Relaxed structures from a DFT study of interstitial O near the interface of amorphous La2O3 on amorphous SiO2

They can include metastable forms and reference structures, such as a clean host or a free molecule. Learned potentials proposed many of the starting structures, and made any amorphous part.

A periodic cell (La36O125Si35), relaxed in r2SCAN:
196
Lattice="11 0 0 0 11 0 0 0 26.0342" pbc="T T T"
O 4.555 5.804 0.025
La 4.877 10.494 0.092
O 5.708 8.13 0.291
La 1.34 1.026 0.533
O 0.955 8.338 0.475
O 7.401 10.882 0.591
La 8.69 3.044 0.721
O 9.96 0.513 0.802
O 0.096 3.372 0.768
O 2.697 3.454 0.807
La 10.307 6.506 0.878
O 3.006 10.565 1.132
La 2.801 7.041 1.396
O 6.101 3.29 1.497
O 8.769 5.022 2.148
O 9.505 8.301 2.549
La 7.239 9 2.453
O 5.377 10.57 2.456
O 0.887 6.109 2.567
O 8.606 2.095 2.807
La 6.444 5.343 2.764
O 4.089 5.737 2.933
O 1.3 1.046 2.983
La 10.041 0.077 3.266
La 2.696 3.831 3.322
La 6.359 1.562 3.395
O 2.727 8.312 3.393
La 3.126 10.644 3.504
O 6.389 7.503 4.014
O 4.078 2.228 4.066
La 9.604 3.938 4.191
La 0.199 7.597 4.193
O 7.933 10.29 4.343
O 6.954 4.07 4.526
O 0.967 3.68 4.867
O 0.357 9.879 4.862
O 10.075 1.672 5.018
La 4.011 7.148 4.958
O 3.562 4.916 5.597
O 9.982 5.823 5.613
O 6.312 1.43 5.731
La 1.2 1.512 5.766
O 3.004 10.716 5.993
O 1.801 7.357 6.072
La 7.418 8.537 6.056
La 5.321 3.474 6.168
La 8.444 1 6.462
La 1.425 5.123 6.756
O 5.263 8.175 6.842
La 1.308 9.436 7.05
O 8.719 3.1 7.566
O 7.366 10.292 7.633
O 10.591 0.16 7.699
O 1.484 2.777 7.714
La 4.855 10.543 7.692
La 8.792 5.603 7.76
O 8.867 7.923 7.788
O 6.263 4.946 8.05
O 5.008 2.009 8.283
O 10.903 5.228 8.602
O 2.798 9.887 8.661
O 2.901 5.383 8.84
La 4.835 6.783 9.02
La 10.552 2.796 9.175
La 9.303 9.805 9.152
La 7 2.951 9.258
La 3.152 2.928 9.372
O 5.191 9.118 9.781
O 8.863 1.329 10.02
O 8.572 4.504 10.125
La 1.177 6.061 10.435
O 0.153 8.553 10.506
O 1.138 3.65 10.729
O 2.623 1.197 10.915
La 2.83 9.785 10.886
O 6.136 6.545 11.093
O 3.209 7.262 11.104
O 8.501 9.793 11.402
O 4.173 3.779 11.517
O 6.524 2.374 11.575
La 6.367 8.832 11.666
La 8.043 5.316 12.12
La 8.52 1.107 12.218
Si 5.383 3.145 12.415
O 4.825 10.505 12.437
La 1.992 2.566 12.578
O 10.661 6.217 12.644
La 10.29 8.718 12.639
La 4.262 6.077 12.758
O 0.039 1.382 13.016
O 1.566 9.626 13.087
O 8.895 3.324 13.205
O 6.006 4.411 13.197
O 1.974 5.051 13.162
O 8.187 7.567 13.318
O 4.604 2.055 13.392
Si 4.718 0.447 13.717
Si 0.597 5.59 13.813
O 5.685 7.671 13.879
O 9.489 10.643 14.012
Si 10.602 0.719 14.443
O 3.309 0.185 14.487
Si 2.053 10.141 14.523
Si 7.145 7.709 14.562
O 6.059 0.287 14.65
Si 9.502 3.441 14.687
O 10.82 4.418 14.65
O 0.975 6.792 14.899
O 0.856 0.01 15.231
O 9.956 1.99 15.287
O 3.549 6.296 15.439
O 2.547 8.846 15.39
O 7.383 9.108 15.359
O 8.327 4.065 15.633
O 7.462 6.553 15.661
Si 2.249 7.309 15.751
Si 6.67 10.436 15.899
O 5.71 4.722 16.172
Si 7.303 5.104 16.329
Si 4.238 5.254 16.543
O 7.735 0.33 16.729
O 3.198 4.004 16.662
O 5.425 10.04 16.864
O 2.063 7.251 17.36
O 1.051 2.559 17.559
Si 2.463 3.264 17.906
O 7.718 5.135 17.908
O 4.329 6.093 17.93
Si 8.266 1.082 18.051
O 9.886 1.174 18.117
O 7.631 2.566 18.169
Si 5.214 9.68 18.419
O 3.498 2.173 18.488
Si 3.273 7.226 18.451
Si 10.833 2.387 18.631
O 3.998 8.644 18.58
O 9.915 3.731 18.696
Si 8.299 3.911 18.799
O 2.044 4.392 18.986
O 6.603 9.051 19.009
O 4.845 0.027 19.234
O 7.797 0.328 19.394
Si 3.817 1.162 19.711
O 2.697 6.774 19.881
Si 7.598 9.862 20.006
O 0.448 2.093 20.117
O 2.471 0.444 20.242
O 9.068 9.209 20.231
O 7.898 4.087 20.349
Si 2.38 5.245 20.297
O 4.476 2.051 20.897
O 3.684 4.623 20.986
Si 1.159 0.963 21.053
O 0.994 5.229 21.194
O 0.104 10.755 21.188
O 0.249 8.136 21.318
Si 10.24 9.408 21.35
O 6.779 10.001 21.385
Si 4.441 3.427 21.743
Si 7.533 3.855 21.895
O 5.925 3.907 22.086
O 2.756 8.115 22.337
O 8.055 2.406 22.438
O 1.699 1.542 22.474
O 1.296 5.894 22.465
Si 1.222 7.555 22.469
O 8.13 5.053 22.781
O 9.473 9.5 22.761
Si 6.265 10.105 22.881
O 4.703 9.73 23.094
O 3.673 3.206 23.152
O 6.373 0.606 23.469
Si 3.809 8.431 23.508
Si 2.511 2.182 23.74
Si 7.55 1.694 23.817
O 7.123 9.1 23.812
O 4.84 7.249 23.865
O 0.716 7.995 23.926
O 8.952 7.194 23.988
Si 8.714 8.771 23.964
Si 8.287 5.726 24.24
O 8.767 0.896 24.552
O 1.453 3.091 24.59
O 3.362 1.335 24.826
O 6.957 2.765 24.838
O 3.018 8.784 24.897
O 0.958 10.509 24.853
O 6.838 5.995 24.957
Si 1.321 9 25.098
O 9.197 4.957 25.278
Si 5.511 6.87 25.321
O 9.181 9.365 25.392
La 4.854 3.53 25.684
O 1.364 5.579 25.857
Si 8.83 10.898 25.88
Si 1.365 3.998 26.009

A periodic cell (La36O125Si35, charge -1, net moment 1 μB), relaxed in r2SCAN:
196
Lattice="11 0 0 0 11 0 0 0 26.0342" pbc="T T T"
La 4.859 10.513 0.058
O 5.707 8.146 0.299
O 0.932 8.286 0.395
La 1.337 0.968 0.5
O 7.395 10.924 0.574
La 8.697 3.038 0.733
O 9.956 0.528 0.826
O 0.108 3.337 0.782
O 2.718 3.43 0.818
La 10.317 6.487 0.844
O 2.999 10.511 1.139
La 2.792 7.087 1.372
O 6.083 3.328 1.507
O 8.785 5.022 2.158
La 7.237 9.039 2.44
O 5.381 10.607 2.459
O 0.892 6.132 2.561
O 9.501 8.327 2.555
La 6.45 5.383 2.741
O 8.588 2.101 2.839
O 4.093 5.769 2.921
O 1.295 1.012 2.981
La 10.043 0.081 3.272
La 2.703 3.872 3.301
La 6.335 1.607 3.381
O 2.706 8.328 3.397
La 3.14 10.647 3.493
O 6.381 7.541 4.001
O 4.039 2.244 4.098
La 9.596 3.948 4.2
La 0.187 7.602 4.184
O 7.935 10.292 4.367
O 6.929 4.125 4.519
O 0.972 3.709 4.848
O 0.331 9.879 4.886
O 10.103 1.685 5.024
La 4.005 7.17 4.951
O 3.563 4.948 5.595
O 9.97 5.831 5.621
La 1.242 1.533 5.722
O 6.341 1.486 5.711
La 7.421 8.532 6.046
O 3.008 10.705 5.999
O 1.792 7.367 6.077
La 5.318 3.501 6.169
La 8.45 0.994 6.44
La 1.429 5.134 6.755
O 5.266 8.175 6.845
La 1.297 9.449 7.053
O 8.728 3.099 7.56
O 7.362 10.296 7.621
O 10.59 0.179 7.731
O 1.508 2.774 7.69
La 4.851 10.524 7.706
La 8.796 5.603 7.776
O 8.864 7.923 7.794
O 6.263 4.945 8.054
O 5.013 2.002 8.281
O 10.91 5.214 8.603
O 2.796 9.872 8.67
O 2.905 5.372 8.845
La 4.836 6.776 9.035
La 10.566 2.76 9.142
La 9.295 9.806 9.154
La 7.009 2.941 9.252
La 3.158 2.913 9.372
O 5.19 9.113 9.787
O 8.864 1.33 10.018
O 8.558 4.51 10.125
La 1.182 6.034 10.449
O 0.146 8.547 10.502
O 1.137 3.622 10.716
O 2.63 1.181 10.915
La 2.828 9.771 10.896
O 6.136 6.544 11.096
O 3.21 7.246 11.117
O 8.494 9.794 11.395
O 4.165 3.767 11.517
O 6.515 2.355 11.562
La 6.366 8.825 11.682
La 8.043 5.317 12.126
La 8.521 1.108 12.218
Si 5.38 3.13 12.408
O 4.823 10.491 12.456
La 1.994 2.552 12.583
O 10.651 6.211 12.641
La 10.287 8.711 12.637
La 4.258 6.064 12.789
O 0.046 1.365 13.015
O 1.959 5.043 13.136
O 1.554 9.615 13.078
O 8.897 3.319 13.195
O 6.01 4.398 13.181
O 8.182 7.58 13.312
O 4.606 2.043 13.389
Si 4.704 0.437 13.735
Si 0.593 5.588 13.811
O 5.689 7.659 13.88
O 9.477 10.64 13.996
Si 10.594 0.706 14.441
O 3.272 0.193 14.469
Si 2.039 10.123 14.521
O 10.816 4.412 14.64
Si 7.149 7.71 14.568
O 6.016 0.271 14.696
Si 9.497 3.437 14.684
O 0.983 6.79 14.884
O 0.831 10.976 15.231
O 9.948 1.981 15.272
O 3.545 6.276 15.431
O 2.555 8.831 15.368
O 7.375 9.111 15.36
O 8.316 4.057 15.617
O 7.489 6.547 15.647
Si 2.256 7.294 15.76
Si 6.643 10.417 15.94
O 5.71 4.74 16.152
Si 7.299 5.102 16.325
Si 4.23 5.242 16.565
O 7.708 0.327 16.75
O 3.223 3.975 16.665
O 5.416 9.977 16.901
O 2.057 7.244 17.354
O 1.078 2.596 17.593
O 7.716 5.13 17.897
O 4.331 6.098 17.929
Si 2.484 3.328 17.986
Si 8.268 1.084 18.064
O 9.886 1.188 18.084
O 7.614 2.559 18.199
O 3.502 2.172 18.515
Si 3.223 7.162 18.508
Si 5.184 9.629 18.466
Si 10.844 2.396 18.628
O 3.982 8.587 18.628
O 9.899 3.721 18.666
Si 8.297 3.914 18.802
O 2.157 4.494 18.996
O 6.596 9.035 19.056
O 4.829 0 19.247
O 7.825 0.31 19.404
Si 3.818 1.157 19.727
O 2.593 6.762 19.903
Si 7.61 9.852 20.028
O 0.419 2.047 20.11
O 2.469 0.434 20.257
O 7.895 4.132 20.346
O 9.074 9.192 20.265
Si 2.111 5.29 20.546
O 0.553 4.785 20.711
O 4.495 2.01 20.932
O 3.501 4.516 21.037
Si 1.157 0.955 21.057
O 0.094 10.76 21.229
O 0.315 8.15 21.281
Si 10.28 9.378 21.358
O 6.794 10.023 21.411
Si 4.389 3.422 21.733
Si 7.492 3.918 21.882
O 5.882 3.949 22.038
O 1.758 6.015 22.117
Si 1.398 7.546 22.344
O 2.834 8.368 22.283
O 1.709 1.536 22.482
O 8.056 2.493 22.456
O 8.062 5.128 22.785
O 9.52 9.44 22.781
Si 6.32 10.149 22.915
O 3.745 3.13 23.212
O 4.766 9.825 23.221
O 6.443 0.648 23.491
Si 3.849 8.507 23.501
Si 2.532 2.147 23.747
Si 7.585 1.763 23.83
O 4.875 7.305 23.84
O 0.822 7.916 23.826
O 7.165 9.117 23.831
Si 8.747 8.769 23.995
O 8.962 7.191 24.123
Si 8.261 5.724 24.267
O 8.807 0.973 24.578
O 1.476 3.058 24.609
O 0.946 10.455 24.825
O 3.342 1.274 24.855
O 6.968 2.809 24.865
O 3.042 8.779 24.907
O 6.816 5.988 25.005
Si 1.327 8.938 25.013
O 9.174 4.914 25.275
Si 5.496 6.901 25.309
O 9.199 9.409 25.408
La 4.854 3.575 25.656
O 1.363 5.542 25.883
Si 8.834 10.935 25.878
Si 1.379 3.961 26.023
O 4.506 5.846 26.024

A periodic cell (La36O125Si35), relaxed in r2SCAN:
196
Lattice="11 0 0 0 11 0 0 0 26.0342" pbc="T T T"
Si 1.403 3.837 0.046
La 4.925 10.405 0.068
O 5.758 8.04 0.267
O 0.973 8.145 0.35
La 1.361 0.817 0.481
O 7.432 10.801 0.547
O 9.986 0.421 0.793
La 8.735 2.936 0.758
O 2.77 3.313 0.821
O 0.149 3.25 0.888
La 10.361 6.373 0.871
O 3.034 10.387 1.096
La 2.841 6.986 1.38
O 6.144 3.239 1.513
O 8.81 4.944 2.167
O 5.408 10.53 2.432
La 7.279 8.947 2.455
O 0.937 6.042 2.567
O 9.544 8.274 2.565
O 8.619 2.006 2.843
La 6.486 5.287 2.775
O 1.318 0.894 2.922
O 4.13 5.685 2.924
La 10.068 0.009 3.28
La 2.721 3.788 3.308
La 6.368 1.504 3.421
O 2.736 8.251 3.388
La 3.152 10.578 3.488
O 6.418 7.463 4.024
O 4.083 2.181 4.081
La 9.646 3.874 4.204
La 0.226 7.542 4.187
O 7.926 10.254 4.348
O 6.981 4.011 4.538
O 1.004 3.617 4.87
O 0.348 9.809 4.898
O 10.123 1.617 5.03
La 4.032 7.108 4.958
O 3.576 4.886 5.6
O 10.034 5.767 5.614
O 6.303 1.378 5.768
La 1.236 1.475 5.807
O 3.011 10.669 5.97
O 1.828 7.326 6.083
La 7.412 8.539 6.071
La 5.326 3.446 6.17
La 8.466 0.984 6.468
La 1.435 5.097 6.758
O 5.254 8.17 6.851
La 1.308 9.397 7.058
O 8.738 3.091 7.553
O 10.584 0.134 7.707
O 1.483 2.768 7.742
La 8.803 5.596 7.741
O 7.372 10.292 7.656
La 4.848 10.561 7.677
O 8.88 7.917 7.783
O 6.265 4.948 8.044
O 4.984 2.023 8.288
O 10.907 5.238 8.601
O 2.763 9.994 8.667
O 2.896 5.406 8.855
La 4.831 6.79 9.024
La 10.548 2.818 9.206
La 7.003 2.955 9.239
La 9.303 9.806 9.169
La 3.15 2.953 9.402
O 5.141 9.145 9.78
O 8.845 1.361 10.037
O 8.575 4.513 10.11
La 1.149 6.098 10.445
O 0.119 8.576 10.522
O 1.125 3.699 10.753
La 2.83 9.845 10.885
O 2.603 1.247 10.953
O 6.119 6.594 11.086
O 3.171 7.296 11.143
O 8.485 9.838 11.425
O 6.474 2.445 11.546
O 4.107 3.843 11.56
La 6.345 8.876 11.658
La 8.021 5.374 12.091
La 8.468 1.163 12.233
Si 5.355 3.217 12.414
O 4.855 10.593 12.424
La 1.963 2.622 12.608
O 10.614 6.279 12.637
La 10.265 8.777 12.665
La 4.21 6.132 12.799
O 10.942 1.524 13.001
O 1.536 9.759 13.078
O 5.991 4.495 13.163
O 8.761 3.393 13.26
O 1.881 5.087 13.259
O 8.143 7.615 13.333
O 4.612 2.126 13.416
Si 4.749 0.515 13.72
Si 0.495 5.664 13.857
O 5.632 7.776 13.875
O 9.49 10.722 14.035
Si 10.563 0.847 14.439
O 3.354 0.221 14.501
Si 2.033 10.263 14.514
O 6.118 0.366 14.627
Si 7.093 7.776 14.565
Si 9.367 3.529 14.741
O 10.641 4.561 14.709
O 0.84 6.905 14.927
O 0.876 0.211 15.195
O 9.889 2.087 15.306
O 3.382 6.38 15.406
O 2.424 8.955 15.408
O 7.388 9.164 15.373
O 8.167 4.097 15.71
O 7.331 6.59 15.653
Si 2.124 7.42 15.768
Si 6.716 10.524 15.894
O 5.48 4.774 15.957
Si 7.057 5.135 16.266
Si 4.118 5.406 16.531
O 7.773 0.405 16.761
O 5.448 10.16 16.839
O 3.071 4.244 16.95
O 2.047 7.378 17.393
O 0.984 2.833 17.777
O 4.424 6.369 17.796
O 7.15 5.148 17.896
Si 8.276 1.169 18.095
O 9.883 1.382 18.133
Si 2.413 3.454 18.201
O 7.541 2.597 18.253
Si 3.328 7.408 18.41
Si 5.263 9.822 18.401
O 3.412 2.256 18.625
O 9.463 4.464 18.62
O 3.986 8.859 18.571
Si 7.874 4.066 18.844
Si 10.895 2.382 18.886
O 6.639 9.135 18.964
O 4.991 0.207 19.202
O 7.929 0.34 19.431
O 2.06 4.438 19.443
O 10.115 3.632 19.643
Si 3.896 1.23 19.782
O 2.878 6.881 19.846
Si 7.673 9.861 19.991
O 0.62 1.843 20.213
O 9.125 9.159 20.21
O 2.688 0.326 20.37
O 7.466 4.11 20.404
Si 2.599 5.466 20.564
O 4.528 2.154 20.959
Si 1.323 0.736 21.15
O 3.976 4.803 21.09
O 0.297 7.966 21.239
O 0.268 10.535 21.224
Si 10.314 9.245 21.331
O 6.852 9.96 21.373
O 1.61 5.817 21.808
Si 4.464 3.486 21.871
Si 7.461 3.811 21.99
Si 1.375 7.366 22.295
O 2.872 8.053 22.258
O 8.075 2.366 22.439
O 5.91 3.802 22.486
O 1.763 1.332 22.583
O 9.559 9.316 22.747
O 8.18 5.006 22.786
Si 6.338 10.03 22.872
O 4.78 9.651 23.094
O 3.506 3.254 23.155
O 6.437 0.526 23.471
Si 3.899 8.328 23.46
Si 7.615 1.612 23.82
Si 2.534 2.087 23.792
O 4.944 7.153 23.815
O 0.858 7.696 23.789
O 7.194 9.004 23.782
Si 8.774 8.659 23.971
O 9.006 7.085 24.087
Si 8.332 5.616 24.277
O 8.843 0.789 24.508
O 1.414 2.877 24.684
O 3.48 1.281 24.826
O 3.078 8.621 24.843
O 1 10.288 24.752
O 7.046 2.641 24.895
O 6.878 5.863 24.998
Si 1.371 8.773 24.965
O 9.248 4.813 25.284
Si 5.554 6.777 25.303
O 9.232 9.28 25.386
La 4.929 3.457 25.68
O 1.401 5.412 25.878
Si 8.868 10.809 25.853
O 4.557 5.734 26.02

A periodic cell (La36O125Si35, charge -1, net moment 1 μB), relaxed in r2SCAN:
196
Lattice="11 0 0 0 11 0 0 0 26.0342" pbc="T T T"
Si 1.349 3.864 0.066
La 4.881 10.42 0.055
O 5.683 8.07 0.257
O 0.913 8.161 0.307
La 1.323 0.83 0.462
O 7.388 10.812 0.56
O 9.95 0.413 0.797
La 8.702 2.968 0.762
O 2.719 3.322 0.825
O 0.1 3.272 0.911
La 10.307 6.417 0.892
O 2.997 10.397 1.085
La 2.792 7.018 1.372
O 6.074 3.254 1.516
O 8.773 4.952 2.177
O 5.371 10.538 2.431
La 7.24 8.968 2.465
O 0.894 6.079 2.575
O 9.512 8.265 2.56
O 8.586 2.017 2.837
La 6.448 5.304 2.763
O 1.279 0.885 2.912
O 4.089 5.708 2.907
La 10.047 0.008 3.276
La 2.714 3.798 3.319
La 6.332 1.528 3.409
O 2.711 8.263 3.388
La 3.127 10.586 3.482
O 6.389 7.466 4.01
O 4.028 2.144 4.079
La 9.617 3.878 4.22
La 0.196 7.537 4.219
O 7.914 10.232 4.358
O 6.938 4.039 4.524
O 0.993 3.626 4.873
O 0.32 9.807 4.908
O 10.114 1.616 5.019
La 4.018 7.118 4.958
O 3.592 4.883 5.585
O 9.996 5.764 5.625
O 6.345 1.425 5.733
La 1.236 1.46 5.785
O 3.01 10.631 5.973
O 1.817 7.307 6.084
La 7.434 8.487 6.074
La 5.348 3.46 6.204
La 8.47 0.957 6.464
La 1.467 5.072 6.782
O 5.279 8.137 6.843
La 1.318 9.383 7.075
O 8.769 3.066 7.549
O 7.388 10.252 7.634
O 10.625 0.149 7.709
O 1.529 2.73 7.716
La 4.868 10.484 7.706
La 8.84 5.572 7.801
O 8.918 7.895 7.787
O 6.307 4.903 8.054
O 5.042 1.968 8.287
O 10.954 5.19 8.624
O 2.798 9.925 8.67
O 2.945 5.335 8.856
La 4.882 6.723 9.101
La 10.588 2.752 9.186
La 9.344 9.779 9.169
La 7.047 2.904 9.26
La 3.189 2.858 9.404
O 5.183 9.073 9.784
O 8.886 1.303 10.02
O 8.61 4.455 10.133
La 1.258 5.994 10.496
O 0.203 8.555 10.496
O 1.173 3.593 10.733
La 2.862 9.746 10.901
O 2.66 1.162 10.951
O 6.252 6.552 11.075
O 3.27 7.195 11.194
O 8.535 9.784 11.396
O 6.517 2.324 11.543
O 4.172 3.768 11.523
La 6.4 8.806 11.689
La 8.092 5.334 12.128
La 8.53 1.094 12.235
Si 5.404 3.132 12.387
O 4.854 10.498 12.419
La 2.019 2.537 12.614
O 10.658 6.21 12.628
La 10.335 8.715 12.645
O 0.032 1.388 12.997
La 4.271 6.039 12.964
O 6.057 4.4 13.136
O 1.942 5.027 13.139
O 1.583 9.676 13.057
O 8.867 3.31 13.226
O 8.226 7.635 13.332
O 4.637 2.054 13.386
Si 4.76 0.443 13.699
Si 0.585 5.593 13.821
O 5.742 7.684 13.885
O 9.518 10.635 14.018
Si 10.624 0.725 14.437
O 3.355 0.183 14.475
Si 2.09 10.144 14.507
O 6.132 0.285 14.592
O 10.781 4.439 14.65
Si 7.194 7.73 14.594
Si 9.481 3.441 14.708
O 0.972 6.816 14.865
O 0.899 0.037 15.208
O 9.978 1.99 15.279
O 2.574 8.832 15.321
O 3.543 6.274 15.428
O 7.371 9.111 15.442
O 7.574 6.541 15.625
O 8.312 4.036 15.673
Si 2.292 7.278 15.72
Si 6.709 10.495 15.903
O 5.686 4.823 16.015
Si 7.265 5.112 16.305
O 7.808 0.388 16.691
O 2.945 4.32 16.794
Si 4.338 5.27 16.861
O 5.441 10.254 16.881
O 2.051 7.349 17.332
O 0.887 2.96 17.721
O 4.559 6.722 17.662
O 7.611 5.173 17.906
Si 8.26 1.165 18.031
O 9.865 1.353 18.139
Si 2.346 3.573 18.104
O 7.524 2.597 18.155
Si 3.328 7.522 18.333
O 4.726 4.53 18.381
Si 5.13 9.931 18.429
O 3.277 2.302 18.498
O 3.797 9.046 18.542
Si 10.716 2.589 18.766
Si 8.071 3.955 18.862
O 9.693 3.837 18.959
O 6.453 9.189 19.061
O 4.83 0.301 19.242
O 7.82 0.369 19.36
O 1.968 4.518 19.388
Si 3.701 1.345 19.715
O 2.923 6.942 19.767
Si 7.549 9.935 20.001
O 0.354 2.202 20.219
O 8.993 9.22 20.233
O 2.402 0.535 20.26
O 7.536 4.073 20.389
Si 2.521 5.56 20.48
O 4.301 2.256 20.919
Si 1.075 1.02 21.066
O 3.811 4.916 21.198
O 0.311 8.257 21.173
O 10.986 10.838 21.158
Si 10.215 9.435 21.301
O 6.793 10.149 21.41
O 1.447 5.978 21.646
Si 4.346 3.564 21.853
Si 7.403 3.806 21.965
Si 1.314 7.504 22.202
O 2.845 8.107 22.22
O 5.837 3.822 22.393
O 1.605 1.519 22.52
O 7.987 2.355 22.451
O 8.11 4.987 22.799
O 9.518 9.402 22.751
Si 6.274 10.095 22.901
O 4.724 9.691 23.115
O 3.477 3.295 23.204
Si 3.847 8.357 23.442
O 6.352 0.555 23.593
O 0.799 7.76 23.716
Si 2.432 2.152 23.764
O 4.892 7.183 23.802
O 7.142 9.028 23.751
Si 7.55 1.649 23.857
Si 8.725 8.692 23.937
O 8.954 7.114 24.007
Si 8.285 5.649 24.262
O 8.787 0.834 24.54
O 1.335 2.938 24.692
O 0.939 10.318 24.735
O 3.344 1.284 24.786
O 3.013 8.637 24.819
O 7.001 2.713 24.908
Si 1.308 8.798 24.924
O 6.843 5.923 24.996
O 9.202 4.872 25.291
Si 5.499 6.806 25.288
O 9.164 9.292 25.371
La 4.857 3.475 25.669
O 1.359 5.44 25.911
Si 8.821 10.821 25.86
O 4.51 5.751 26

A periodic cell (La36O125Si35, charge -2), relaxed in r2SCAN:
196
Lattice="11 0 0 0 11 0 0 0 26.0342" pbc="T T T"
La 4.919 10.349 0.077
Si 1.386 3.774 0.155
O 0.98 8.043 0.19
O 5.668 7.978 0.282
La 1.333 0.7 0.447
O 7.423 10.684 0.545
O 9.973 0.318 0.86
La 8.724 2.874 0.853
O 2.764 3.249 0.907
O 0.14 3.123 0.957
La 10.334 6.371 0.951
O 3.021 10.267 1.067
La 2.815 6.995 1.416
O 6.142 3.234 1.573
O 8.829 4.894 2.25
O 5.397 10.528 2.435
La 7.263 8.941 2.529
O 0.918 6.071 2.634
O 9.539 8.23 2.595
O 1.275 0.761 2.848
O 8.611 1.955 2.92
La 6.513 5.273 2.853
O 4.145 5.683 2.913
La 2.753 3.78 3.401
O 2.736 8.24 3.433
La 10.078 10.982 3.368
La 6.354 1.477 3.533
La 3.131 10.584 3.513
O 4.05 2.089 4.064
O 6.42 7.439 4.077
La 9.662 3.845 4.309
La 0.217 7.515 4.301
O 7.881 10.234 4.375
O 6.995 3.985 4.59
O 1.038 3.567 4.969
La 4.043 7.124 5.003
O 0.317 9.76 5.007
O 10.143 1.591 5.103
O 3.62 4.871 5.59
O 10.039 5.757 5.651
O 6.312 1.399 5.855
La 1.22 1.454 6.01
O 3.013 10.625 5.953
O 1.859 7.316 6.164
La 7.423 8.559 6.159
La 5.384 3.511 6.301
La 8.501 1.03 6.603
La 1.502 5.068 6.872
O 5.244 8.209 6.872
La 1.365 9.397 7.157
O 8.78 3.135 7.584
O 10.616 0.111 7.716
O 7.395 10.303 7.697
La 4.877 10.635 7.713
La 8.846 5.624 7.827
O 8.94 7.954 7.817
O 1.451 2.777 7.875
O 6.347 4.972 8.029
O 5.01 2.082 8.336
O 10.957 5.294 8.658
O 2.745 10.377 8.695
O 2.986 5.365 8.838
La 4.861 6.857 9.113
La 9.367 9.825 9.249
La 7.019 3.001 9.323
La 10.547 2.939 9.436
La 3.149 2.889 9.565
O 5.142 9.271 9.764
O 8.778 1.381 10.045
O 8.65 4.478 10.15
La 1.295 6.183 10.493
O 0.23 8.769 10.499
O 1.207 3.787 10.804
O 6.382 6.744 10.923
La 2.856 9.957 10.925
O 3.28 7.397 10.992
O 2.615 1.357 11.214
O 8.523 9.882 11.509
O 6.437 2.503 11.592
O 4.08 3.875 11.681
La 6.376 8.932 11.674
La 8.04 5.498 12.126
La 8.405 1.223 12.271
O 10.494 6.374 12.415
O 4.913 10.681 12.38
Si 5.359 3.297 12.52
O 10.788 1.819 12.746
La 10.354 8.875 12.736
La 2.019 2.892 12.811
O 1.813 5.458 12.945
La 4.16 6.281 13.073
O 1.595 9.928 13.057
O 6.059 4.598 13.152
O 8.667 3.498 13.32
O 4.689 2.135 13.527
Si 0.434 5.886 13.649
O 8.395 7.595 13.587
Si 4.829 0.511 13.74
O 5.879 7.819 13.833
O 9.744 10.851 14.025
Si 10.681 1.131 14.223
O 10.821 4.6 14.439
Si 2.03 10.511 14.489
O 3.575 0.004 14.631
O 6.242 0.295 14.576
O 3.165 7.701 14.581
O 1.214 0.922 14.749
Si 9.489 3.666 14.68
O 0.577 7.159 14.697
Si 7.231 7.763 14.699
O 3.754 4.733 14.809
O 10.01 2.232 15.233
Si 1.882 7.87 15.462
O 7.453 9.145 15.55
O 1.542 9.469 15.636
O 8.581 4.321 15.838
O 7.259 6.584 15.831
Si 6.79 10.553 15.922
O 5.947 4.321 16.341
Si 4.375 4.778 16.252
Si 7.345 5.121 16.494
O 7.899 0.495 16.633
O 4.416 6.222 17.043
O 2.023 7.311 17.003
O 5.579 10.366 16.983
O 3.432 3.847 17.198
O 1.005 2.732 17.728
Si 3.393 7.155 17.855
Si 8.317 1.126 18.045
O 7.748 5.184 18.095
O 9.922 1.238 18.184
Si 2.485 3.142 18.238
O 4.086 8.582 18.167
O 7.65 2.582 18.271
Si 5.245 9.656 18.391
O 3.265 1.789 18.645
Si 10.825 2.433 18.795
O 9.877 3.739 19.009
Si 8.259 3.921 18.96
O 6.604 8.965 19.013
O 7.807 0.236 19.289
O 3.064 6.543 19.324
O 2.125 4.099 19.511
O 4.766 10.789 19.462
Si 3.729 0.931 19.912
Si 7.658 9.782 19.941
O 0.464 1.99 20.228
O 9.134 9.129 20.153
Si 2.715 5.349 20.332
O 7.737 4.034 20.488
O 2.429 0.21 20.554
O 4.378 1.992 20.975
O 4.048 4.732 21.034
O 0.477 8.186 21.067
Si 1.091 0.861 21.208
Si 10.298 9.274 21.293
O 10.947 10.741 21.342
O 6.959 9.96 21.382
O 1.681 5.904 21.471
Si 4.44 3.377 21.818
Si 7.509 3.73 22.042
Si 1.503 7.413 22.067
O 3.036 8.005 22.087
O 5.928 3.605 22.372
O 8.167 2.326 22.546
O 1.586 1.483 22.615
O 9.571 9.044 22.704
O 8.085 4.957 22.906
Si 6.4 10.006 22.86
O 4.84 9.625 23.03
O 3.499 3.25 23.137
Si 3.975 8.289 23.362
O 6.478 0.486 23.493
O 0.97 7.635 23.581
Si 2.487 2.129 23.799
O 5.015 7.124 23.774
O 7.22 8.967 23.791
Si 7.635 1.572 23.896
Si 8.781 8.562 23.993
O 8.954 6.996 24.243
Si 8.267 5.532 24.403
O 8.864 0.757 24.584
O 1.417 2.915 24.744
O 3.105 8.587 24.708
O 0.997 10.205 24.651
O 3.424 1.263 24.799
Si 1.399 8.689 24.819
O 7.014 2.582 24.959
O 6.81 5.771 25.124
Si 5.481 6.722 25.308
O 9.203 4.731 25.387
O 9.278 9.237 25.365
La 4.894 3.423 25.77
O 4.407 5.702 25.931
Si 8.872 10.73 25.891
O 1.349 5.35 26.023
